Simulation summary

Task: estimate the RPBE on r2SCAN+rVV10 geometries result for a ferroelectric Pca2_1 ZrO2(001) film sandwiched between Ti-terminated TiN(111) electrodes under short-circuit conditions (8 cation planes thick, rock-salt TiN strained to fit the film, abrupt single-domain model, polarization counted from cubic fluorite, with 1/2 F added for each outermost cation at its top interface, polarized away from the top interface) (remark: not checked against measurements; a band edge is near the Fermi level in r2SCAN+rVV10, so carriers may spill into the film).
Answer: electric field across the film thickness (negative when opposing the polarisation) -2.5 MV/cm

Task: estimate the LDA on r2SCAN+rVV10 geometries result for tetragonal (P4mm) BaTiO3(001) sandwiched between short-circuited Pt(001) electrodes (17 cation planes thick, ending in BaO, fcc Pt strained to fit the film, abrupt single-domain model, with Pb in place of all the outermost cations at its top interface, polarized toward the top interface) (remark: not checked against measurements).
Answer: electric field across the film thickness (negative when opposing the polarisation) -0.3 MV/cm

Q: What does LDA on r2SCAN+rVV10 geometries give for a ferroelectric Pca2_1 Hf0.5Zr0.5O2(001) film sandwiched between Ti-terminated TiN(111) electrodes under short-circuit conditions (10 cation planes thick, ordered alloy, rock-salt TiN strained to fit the film, abrupt single-domain model, polarization counted from cubic fluorite) (remark: not checked against measurements; the film became distorted at an interface)?
A: The electric field across the film thickness (negative when opposing the polarisation) is -1.7 MV/cm.

Q: What does RPBE on r2SCAN+rVV10 geometries give for a short-circuited SrVO3(001)/wurtzite GaN(0001)/SrVO3(001) capacitor with SrO-terminated electrodes (8 cation planes thick, cubic perovskite SrVO3 strained to fit the film, abrupt single-domain model) (remark: not checked against measurements; an electrode reconstructed; sensitive to spin; carriers spilled into the film in r2SCAN+rVV10, so barriers and fields reflect a pinned band edge, not the interface)?
A: The electric field across the film thickness (negative when opposing the polarisation) is -15.5 MV/cm.

Task: estimate the LDA on r2SCAN+rVV10 geometries result for a ferroelectric o-phase (Pca21) HfO2 (111) layer between two grounded Co (0001) contacts (6 cation planes thick, hcp Co strained to fit the film, abrupt single-domain model, polarization counted from cubic fluorite) (remark: not checked against measurements; an electrode reconstructed).
Answer: electric field across the film thickness (negative when opposing the polarisation) 0.6 MV/cm

Q: What does RPBE on r2SCAN+rVV10 geometries give for a ferroelectric Pca2_1 Hf0.5Zr0.5O2(001) film sandwiched between Ta-terminated TaN(111) electrodes under short-circuit conditions (8 cation planes thick, ordered alloy, rock-salt TaN strained to fit the film, abrupt single-domain model, polarization counted from cubic fluorite) (remark: not checked against measurements; an electrode reconstructed)?
A: The electric field across the film thickness (negative when opposing the polarisation) is 4.5 MV/cm.

Q: What does PBEsol in Quantum ESPRESSO on r2SCAN+rVV10 geometries give for a ferroelectric o-phase (Pca21) Hf0.5Zr0.5O2 (001) layer between two grounded Al (111) contacts (8 cation planes thick, ordered alloy, fcc Al strained to fit the film, abrupt single-domain model, polarization counted from cubic fluorite) (remark: not checked against measurements; the electrode is strained by up to 6.9%)?
A: The electric field across the film thickness (negative when opposing the polarisation) is 1.0 MV/cm.

Q: What does RPBE on r2SCAN+rVV10 geometries give for a wurtzite-phase Al0.67Sc0.33N(0001) layer between two platinum (111) contacts held at the same potential (8 cation planes thick, ordered alloy with zigzag chains of the rarer cation, fcc Pt strained to fit the film, abrupt single-domain model, with Ti in place of the metal of the electrode's first plane at its top interface, polarized toward the top interface) (remark: not checked against measurements; an electrode reconstructed)?
A: The electric field across the film thickness (negative when opposing the polarisation) is -4.6 MV/cm.

Task: estimate the r2SCAN+rVV10 result for a ferroelectric o-phase (Pca21) ZrO2 (001) layer between two grounded Mo (110) contacts (8 cation planes thick, bcc Mo strained to fit the film, abrupt single-domain model, polarization counted from cubic fluorite, with 1/2 O removed for each outermost cation at its top interface, polarized away from the top interface) (remark: not checked against measurements).
Answer: electric field across the film thickness (negative when opposing the polarisation) 0.4 MV/cm

Q: What does LDA on r2SCAN+rVV10 geometries give for a wurtzite-type Ga0.67Sc0.33N(0001) capacitor with Ti-terminated TiC(111) electrodes at zero bias (8 cation planes thick, ordered alloy with zigzag chains of the rarer cation, rock-salt TiC strained to fit the film, single domain) (remark: not checked against measurements; the electrode is strained by up to 6.3%; an interface reacted; rough, as the potential in the film isn't linear)?
A: The electric field across the film thickness (negative when opposing the polarisation) is -2.4 MV/cm.

Q: What does TASK on r2SCAN+rVV10 geometries give for a wurtzite-type Al0.67Sc0.33N(0001) capacitor with Ti-terminated TiN(111) electrodes at zero bias (8 cation planes thick, ordered alloy with zigzag chains of the rarer cation, rock-salt TiN strained to fit the film, abrupt single-domain model, with Hf in place of all the outermost cations at its top interface, polarized toward the top interface) (remark: not checked against measurements; the electrode is strained by up to 5.6%)?
A: The electric field across the film thickness (negative when opposing the polarisation) is 2.6 MV/cm.

Q: What does r2SCAN+rVV10 give for a shorted capacitor of polar (Pca21) ZrO2 (001) between LaO-ended LaNiO3(001) electrodes (8 cation planes thick, cubic perovskite LaNiO3 strained to fit the film, abrupt single-domain model, polarization counted from cubic fluorite) (remark: not checked against measurements; the electrode is strained by up to 5.7%; an electrode reconstructed)?
A: The electric field across the film thickness (negative when opposing the polarisation) is -2.1 MV/cm.

Task: estimate the TASK on r2SCAN+rVV10 geometries result for a shorted capacitor of wurtzite Al0.67Sc0.33N (0001) on Pt(111) and under W-ended WN(0001) (8 cation planes thick, ordered alloy with zigzag chains of the rarer cation, fcc Pt and NiAs-type WN strained to fit the film, abrupt single-domain model, polarized away from the top interface) (remark: not checked against measurements).
Answer: electric field across the film thickness (negative when opposing the polarisation) 9.4 MV/cm

Task: estimate the r2SCAN+rVV10 result for a ferroelectric Pca2_1 Hf0.5Zr0.5O2(001) film sandwiched between O-terminated RuO2(100) electrodes under short-circuit conditions (8 cation planes thick, ordered alloy, rutile RuO2 strained to fit the film, abrupt single-domain model, polarization counted from cubic fluorite, with 1/2 H added for each outermost cation at its top interface, polarized toward the top interface) (remark: not checked against measurements; an electrode reconstructed; sensitive to spin).
Answer: electric field across the film thickness (negative when opposing the polarisation) -7.7 MV/cm

Task: estimate the r2SCAN+rVV10 result for a shorted capacitor of tetragonal (P4mm) KNbO3 (001) between Ru-ended RuAl(001) electrodes (16 cation planes thick, ending in NbO2 below and KO above, CsCl-type RuAl strained to fit the film, abrupt single-domain model, polarized away from the top interface) (remark: not checked against measurements; the electrode is strained by up to 5.8%; sensitive to the k-mesh; carriers spilled into the film in r2SCAN+rVV10, so barriers and fields reflect a pinned band edge, not the interface).
Answer: electric field across the film thickness (negative when opposing the polarisation) -1.7 MV/cm

Q: What does PBEsol on r2SCAN+rVV10 geometries give for a shorted capacitor of polar (Pca21) ZrO2 (111) between Ru(0001) electrodes (10 cation planes thick, hcp Ru strained to fit the film, abrupt single-domain model, polarization counted from cubic fluorite) (remark: not checked against measurements)?
A: The electric field across the film thickness (negative when opposing the polarisation) is 0.8 MV/cm.

Q: What does RPBE on r2SCAN+rVV10 geometries give for ferroelectric orthorhombic (Pca2_1) Hf0.5Zr0.5O2(001) sandwiched between short-circuited Ir(001) electrodes (8 cation planes thick, ordered alloy, fcc Ir strained to fit the film, abrupt single-domain model, polarization counted from cubic fluorite) (remark: not checked against measurements; the electrode is strained by up to 7.4%; an electrode reconstructed)?
A: The electric field across the film thickness (negative when opposing the polarisation) is 4.6 MV/cm.

Task: estimate the PBEsol on r2SCAN+rVV10 geometries result for a wurtzite-type Zn0.67Mg0.33O(0001) capacitor with Ta-terminated TaC(111) electrodes at zero bias (8 cation planes thick, ordered alloy with zigzag chains of the rarer cation, rock-salt TaC strained to fit the film, single domain) (remark: not checked against measurements; an interface reacted; a band edge is near the Fermi level in r2SCAN+rVV10, so carriers may spill into the film).
Answer: electric field across the film thickness (negative when opposing the polarisation) -1.2 MV/cm

Q: What does r2SCAN+rVV10 give for a shorted capacitor of polar (Pca21) Hf0.5Zr0.5O2 (001) between Si-ended CoSi2(001) electrodes (16 cation planes thick, ordered alloy, fluorite-type CoSi2 strained to fit the film, abrupt single-domain model, polarization counted from cubic fluorite) (remark: not checked against measurements; the electrode is strained by up to 5.1%)?
A: The electric field across the film thickness (negative when opposing the polarisation) is 0.0 MV/cm.

Q: What does r2SCAN+rVV10 give for a shorted capacitor of wurtzite AlN (0001) between Ti-ended TiN(111) electrodes (8 cation planes thick, rock-salt TiN strained to fit the film, abrupt single-domain model, with 1/3 N removed for each outermost cation at its top interface, polarized away from the top interface) (remark: not checked against measurements)?
A: The electric field across the film thickness (negative when opposing the polarisation) is 7.3 MV/cm.

Task: estimate the RPBE on r2SCAN+rVV10 geometries result for an MFM capacitor of P4mm-phase PbZr0.5Ti0.5O3 (001) with its O-terminated IrO2(101) top and bottom electrodes shorted (11 cation planes thick, ending in (Zr,Ti)O2, ordered alloy, rutile IrO2 strained to fit the film, abrupt single-domain model) (remark: not checked against measurements; the electrode is strained by up to 5.9%; an electrode reconstructed).
Answer: electric field across the film thickness (negative when opposing the polarisation) -5.1 MV/cm

Q: What does self-consistent HSE06 on r2SCAN+rVV10 geometries give for a SrVO3/t-BaTiO3 (P4mm)/SrVO3 (001) junction with VO2-terminated electrodes at zero bias (short circuit) (17 cation planes thick, ending in BaO, cubic perovskite SrVO3 strained to fit the film, abrupt single-domain model) (remark: not checked against measurements; carriers spilled into the film in r2SCAN+rVV10, so barriers and fields reflect a pinned band edge, not the interface; a hybrid is unreliable in the metal)?
A: The electric field across the film thickness (negative when opposing the polarisation) is -2.1 MV/cm.

Task: estimate the r2SCAN+rVV10 result for a wurtzite-type Zn0.67Mg0.33O(0001) capacitor with Rh-terminated RhAl(001) electrodes at zero bias (8 cation planes thick, ordered alloy with zigzag chains of the rarer cation, CsCl-type RhAl strained to fit the film, abrupt single-domain model) (remark: not checked against measurements; the electrode is strained by up to 5.8%).
Answer: electric field across the film thickness (negative when opposing the polarisation) 1.2 MV/cm

Q: What does RPBE on r2SCAN+rVV10 geometries give for a ferroelectric o-phase (Pca21) Hf0.5Zr0.5O2 (001) layer between two grounded W (110) contacts (8 cation planes thick, ordered alloy, bcc W strained to fit the film, abrupt single-domain model, polarization counted from cubic fluorite, with Nb in place of the metal of the electrode's first plane at its top interface, polarized toward the top interface) (remark: not checked against measurements)?
A: The electric field across the film thickness (negative when opposing the polarisation) is -1.2 MV/cm.